crystal	functional	result	measured
GaSb/AlSb heterojunction, strained to In$_{0.25}$Al$_{0.75}$Sb (110)	HSE06 with spin–orbit coupling	electron barrier from the first layer into the second 0.809 eV; hole barrier from the first layer into the second 0.493 eV; theoretical first layer's gap 0.173 eV; theoretical second layer's gap 1.48 eV	the interface of GaSb with AlSb: conduction band offset 0.487 eV (AlSb's edge is the higher, 300 K), valence band offset 0.39 eV (in size, (100) face, AlSb on GaSb(100), photoemission)
P63mc InN(10-10) on C2/c BiO2(100)	r2SCAN+rVV10 with HSE06 band edges	valence offset (film less substrate) 0.496 eV; conduction offset (film less substrate) -1.13 eV	-